First-principles data

formula  space group  case  functional  remark  result
Pt5Cu  C2/m  (100) slab, film thickness 5.8 Å  HSE  doubtful: it includes the strain energy of another functional's geometry  E_surf 1.89 J m-2
Ge2As2Te5  P-3m1  -  HSE  -  calculated largest gap near EF 0.517 eV; calculated energy separation between the highest filled and lowest empty states 0.517 eV
MgZr3Pt2PdAl2  Amm2  -  BEEF-vdW  -  cell volume per atom 18.5 Å3/atom
CaPt2  P63/mmc  (10-10) slab, film thickness 13.9 Å  SOGGA  doubtful: it includes the strain energy of another functional's geometry  E_surf 1.47 J m-2